Simulation summary

TeSe3O8 [C2, No. 5] was studied in DFT (PBEsol), where its electron band mass equals 0.94 mₑ.